DFT results

We ran HSE06 on VGaF3 in Pm-3m (-1% biaxial strain in the (001) plane) and found that its computed E_gap is 1.8 eV.
When triclinic HfZr2CrC4 in P-1 (C2/m order) is calculated with HSE06, the computed E_gap is 0.0 eV.